Simulation summary

adsorbate-free Pd (111) facet, O atom (in O2; bonded to O, and to 2 Pd of the surface) of reacted O3 (split into O2 (on Pd) and O (on Pd)), coverage 0.95 per nm² by PBEsol ΔSCF on r²SCAN+rVV10 geometries (remark: other products may be lower) → E_B(O 1s) (E_F = 0, calibrated to one experimental line) 531.42 eV
uncoated hexagonal La₂O₃ (0001), ordered monolayer of the sulfonic acid C6H6O3S (R-SO3H → RSO3* + H*, R = phenyl, H* on a surface anion), 3.74 molecules per nm², 2 per cell by rev-vdW-DF2 (remark: this kind of calculation missed its lab check; such tilts were far too large; includes a rearrangement of the surface) → average angle between the molecular tails and the surface normal 23 °
Rh(C₂H₄)₂(2,4-pentanedionate) adsorbed on Rh(111) with a precoverage of 7.6 O per nm², 1.57 nm² cell, acac: acetylacetonate by rev-vdW-DF2 (remark: the layer has a lower arrangement that the search missed) → maximum Rh-C bond length within the adsorbate 2.16 Å, maximum C-C bond length within the adsorbate 1.50 Å, Rh–O bond length in the adsorbate 2.03 Å, maximum C-O bond length within the adsorbate 1.29 Å
α-cristobalite SiO₂(101) surface with 4.9 single silanol groups per nm², band of the Hf-Cl stretch of Cl bonded to Hf (the higher in wavenumber of 2 such; one mode per cell) at the reacting site after the step Si-O-H* + HfCl4 → Si-O-HfCl3* + HCl (earlier: SiCl4 binds at O-H and loses Cl as HCl, then H2O replaces the grafted group's Cl with OH, releasing HCl (three times)), 1.6 nm² cell by PBEsol (remark: not checked against measurements; the product may have lower forms; less sure, as it couples to atoms that were held; rough, from few k-points) → IR band intensity per simulation cell (sum over both field directions parallel to the surface) 18 km/mol
antipolar orthorhombic (Pbca) Hf0.5Zr0.5O2, clamped to the polar phase's (011) plane at +1% biaxial strain, in its own lowest orientation, one quasi-random Hf16Zr16O64 cell by r²SCAN (remark: not checked against measurements) → minimum pseudocubic lattice parameter 5.025 Å, second-longest pseudocubic lattice parameter 5.089 Å, longest pseudocubic lattice constant 5.319 Å
O vacancy with added F near the amorphous SiO₂/amorphous InGaZnO₄ interface (model 2), 1.2 Å into the amorphous InGaZnO4 from interface 1 by HSE06 (remark: one site in one model; the defect moves or rebonds away from this site; a nearby site is lower; a lower state of another sort isn't counted; a lower structure may be missing; not checked against measurements) → binding energy versus interstitial F 7.0 Å into amorphous InGaZnO₄, positive if bound, p-type limit with E_F at the a-InGaZnO₄ VBM 1.49 eV
step SiCl₃CH₃* → CH₃* + SiCl₃* on the tetragonal polymorph of MoSi₂, (110) facet, Mo/Si-terminated by harmonic transition-state theory on r²SCAN+rVV10//rev-vdW-DF2 (remark: the same calculation in rev-vdW-DF2 missed its lab check on barriers; DFT didn't follow the whole path) → base-10 logarithm of the forward reaction rate constant in s⁻¹ at 200 °C -4.5, base-10 logarithm of the forward reaction rate constant in s⁻¹ at 300 °C -1.4, base-10 logarithm of the forward reaction rate constant in s⁻¹ at 400 °C 0.7, log10 of the reverse reaction rate per site in s⁻¹ at unit coverages and 300 °C 3.4, log10 of the reactive uptake coefficient per gas-surface collision at T = 300 °C -4.9
SiH2I2 adsorbed on Si0.5Ge0.5(100)-(2×1), with one Cl on each dimer atom, coverage 0.82 per nm², intact by HSE06-D3//r²SCAN+rVV10 (remark: not checked against measurements; one random arrangement of the alloy; at best metastable, as a reacted form is lower in r2SCAN+rVV10) → energy of adsorption, negative when adsorption is favorable -0.47 eV
Hf at the Ru(0001)/TiN(111) coincidence interface with Ti-terminated TiN, one solute atom per 1.01 nm², matched at 16:13 surface cells, rotated by 13.9°, TiN strained by 0.3% and 0.3% by r²SCAN (remark: not checked against measurements; an idealized interface, with no sites tried inside the TiN) → minimum segregation energy over all sites, relative to a substitutional site in bulk Ru (negative if bound) -0.30 eV
HCHO* → CH₂* + O* on Mo(110) precovered with 6.2 Br/nm², 1.12 nm² cell by harmonic transition-state theory on r²SCAN+rVV10//rev-vdW-DF2 (remark: the same calculation in rev-vdW-DF2 missed its lab check on clean surfaces' barriers; any barrier to entering the layer is left out) → base-10 logarithm of the reaction probability per incident gas molecule at 300 °C, if not blocked by the layer 0.0
Ni(111) (clean surface), ordered monolayer of the carboxylic acid C7HF5O2 (R-COOH → RCOO* + ½ H2, R = pentafluorophenyl), 3.85 molecules per nm², 2 per cell by r²SCAN+rVV10 on rev-vdW-DF2 geometries (remark: this kind of calculation missed its lab check; such changes were mostly too negative) → work function shift relative to the uncoated surface 0.14 eV
rock-salt SrO with 8 Ba for Sr in 16 formula units, one quasi-random cell, stress-free, space group P1, pseudocubic axes a ≤ b ≤ c, single domain at 0 K and fixed strain by LDA (remark: the same calculation in r2SCAN+rVV10 missed its lab check; a very soft mode makes the permittivity uncertain along one axis; the cell is polar, so this may be a frozen ferroelectric's response) → lowest principal static k-value 45.2, intermediate principal component of the diagonalized static dielectric tensor 57.5, maximum principal static relative permittivity 87.9
4H-carborundum (P6₃mc), complex formed by substitutional Mg on the Si site and O at an interstitial site, 4H polytype, charge +1, spin 1/2, on the quasi-cubic site of Si, about C1 symmetry by PBEsol on HSE06 geometries → N↑ − N↓ summed over all C atoms 0.88 electrons, N↑ − N↓ summed over all Mg atoms 0.05 electrons, N↑ − N↓ summed over all O atoms 0.00 electrons, N↑ − N↓ summed over all Si atoms 0.07 electrons
silicon dangling bond back-bonded to three O atoms near the interface of nitrided SiO₂ on Si₀.₇₅Ge₀.₂₅(110) strained to the Si lattice, 6.1 Å into the amorphous SiO2 from interface 1, total charge 0, reaction: Si• + HF → Si-F + H by r²SCAN+rVV10 (remark: one path at one site in one model; the released atom ends up bonded, not free; not checked against measurements) → TS energy referenced to the separated reactants, neutral dangling bond and gas-phase HF 0.41 eV, formation energy of the final state from the neutral dangling bond and gas-phase HF -2.18 eV
wurtzite aluminium nitride (P6₃mc), substitutional Sb on the N site, charge +2, spin 1, about Cs symmetry, nucleus: N with 4 Al at 1.87 to 1.90 Å, 3.04 Å from the atom with the most spin by r²SCAN on HSE06 geometries → quadrupolar coupling constant C_Q for nitrogen-14 0.42 MHz, Voronoi spin population of the atom 0.071 electrons
a perfect crystal of L12 Al3Sc, pulled normal to (111) at 0 K with the lateral lattice held and no shear, in its smallest cell, which allows no slip, tension positive by r²SCAN → normal stress at 30% elongation 15.0 GPa
single interstitial Bi atom in a-TaC, relaxed from the largest voids, mean over sites by r²SCAN (remark: a learned potential made the glass) → net Bader charge on Bi at the saddle point of the lowest-barrier jump -0.24 e, Bader atomic volume of Bi at the saddle point of the lowest-barrier jump 24.1 Å^3, on-site magnetic moment of bismuth at the saddle point of the lowest-activation-energy hop 0 μB, NN distance of Bi (saddle point, lowest-barrier hop) 2.47 Å
amorphous In-Ga-Zn-O (In:Ga:Zn = 2:1:2), O atom (bonded to 3 In and 1 Ga; 3.62 Å from the defect) at an O vacancy (charge +2; the missing O was bonded to 2 In and 1 Ga; nearest metals Ga at 2.0 Å, In at 2.2 Å, In at 2.5 Å, Ga at 3.3 Å and Zn at 3.6 Å) by r²SCAN (remark: not checked against measurements; a learned potential made the glass; includes a lasting rearrangement of the glass; without the cell's charged background, about 0.2 eV higher per unit of positive charge; with the core hole its sign may differ) → O 1s XPS binding energy shift (initial-state approximation) referenced to the mean of all O sites in the defect-free film 0.17 eV, initial-state contribution to the O 1s binding energy shift, referenced to the same atom with no defect present 0.38 eV
bare β-Ga2O3(010), reaction Ga(tfac)* + Htfac(g) → Ga(tfac)2* + H* (on O) (tfac = trifluoroacetylacetonate) at a top Ga atom (originally bonded to 3 O), 1.37 nm² cell by ωB97M-V//r²SCAN+rVV10 (remark: not checked against measurements; a state may be metastable; crowded by its periodic images; the surface is metastable, as it has a lower form) → reaction energy of the ligand uptake step -2.36 eV
monoclinic zirconium oxide (P2₁/c), complex formed by substitutional Si on the Zr site and substitutional Si on the Zr site, charge -1, spin 1/2, about C1 symmetry, nucleus: Zr with 7 O at 2.08 to 2.46 Å, with the most spin by PBEsol on HSE06 geometries (remark: this charge is never the stable one) → Voronoi spin population of the atom 0.259 electrons
amorphous In-Ga oxide (In:Ga = 1:1), mean spectrum of 8 random O atoms, defect-free, quenched sample 8, 1 eV broadening, energy scale calibrated to ZnO's measured peak by r²SCAN with a full core hole (remark: such values missed their lab check; a learned potential made the glass) → O K-edge onset energy (σ = 0.25 Mb) 532.36 eV, centre of gravity of the oxygen K-edge X-ray absorption spectrum over 528–548 eV 538.63 eV, photon energy of the 1st of 2 absorption maxima at the oxygen K edge 534.5 eV, O K-edge absorption peak energy (2nd of 2 peaks) 537.9 eV
reaction of In(CH₃)₂(OH) with H₂O to form In(CH₃)(OH)₂ and CH₄ in the gas phase by r²SCAN-D4//ωB97X-D3(BJ) (remark: the same calculation in ωB97M-V missed its lab check on activation energies) → activation enthalpy ΔH‡ at 298 K for the singlet pathway from isolated reactants 39.8 kJ/mol
clean (0001) surface of β-Si₃N₄, Xe atom (bonded to Si of the surface) of reacted XeF2 (split into Xe (on Si) and 2 × F (on Si)), coverage 0.67 per nm² by r²SCAN ΔSCF on r²SCAN+rVV10 geometries (remark: its lab check passed, but had no case like this; the surface is metastable, as it has a lower form; other products may be lower; less sure, as electrons probably drifted into a level that the hole pulls down) → Xe 3d5/2 BE (vs. E_vac of the adsorbate-free surface, one-point calibration to experiment) 676.50 eV
CaMgSi₂O₆ in non-crystalline form, reaction Ca-O + H2 → Ca-H + H-O of one molecule with one Ca-O bond, at one 2.33 Å bond picked as typical, with the attacked Ca bonded to 8 O, and the leaving O to 1 Si, 1 Mg and 2 Ca at angles of 84°, 91° and 140° to the bond by r²SCAN+rVV10 (remark: a learned potential made the glass; other bonds change too; rough, as the saddle's unstable mode wasn't resolved) → change in zero-point energy from the isolated gas molecule and empty glass to the transition state 0.16 eV